Calculated properties

CuAl2O4 [Fddd] was studied in DFT (PBEsol), where its unit cell dimension a equals 8.078 Å, its lattice constant b equals 8.079 Å and its unit cell dimension c equals 8.081 Å.

Within MACE-MPA-0 (machine-learned potential), Cu9Co2Sb [#164] (remark: not the ground state) is found to have a bulk modulus of 121 GPa.

The (100) surface of Mg13Mn [C2/m] (12.3 Å film) was studied in r2SCAN meta-GGA (remark: not the ground state), where its surface formation energy equals 0.73 J m-2.

Si replacing Ge (Si(Ge)) in NpRh2Ge2 [#139] (25% Si substitution) was studied in r2SCAN meta-GGA, where its electronic DOS in a window of about ±0.4 eV centered on the Fermi energy equals 0.644 states/eV per atom, its spin polarization near the Fermi level equals 34.27 %, its total spin magnetic moment of the cell equals 8.754 μB and its highest spin moment of any atom equals 3.823 μB.